Simulation summary

- Na2Li2NpO5 (space group Cm): DD-RSH-CAM theoretical highest occupied to lowest unoccupied eigenvalue gap 5.869 eV, maximum local spin moment 1.490 Bohr magnetons
- laitakarite (Bi4Se3), Se-site Cl (3-fold site), site fraction 1/12: r2SCAN+D3(BJ) theoretical highest occupied to lowest unoccupied eigenvalue gap 0.000 eV
- In2Al3P3Sb2 (space group R3m), In-site Mg (next to 1 P and 3 Sb), site fraction 1/8: HSEsol theoretical highest occupied to lowest unoccupied eigenvalue gap 0.000 eV
- SrMnF5 (space group C2/c), Cd substituting for Mn, 1 in 4: CAM-B3LYP (remark: not the ground state) theoretical highest occupied to lowest unoccupied eigenvalue gap 6.478 eV, net magnetic moment of the simulation cell (spin only) 11 Bohr magnetons, maximum local spin moment 3.383 Bohr magnetons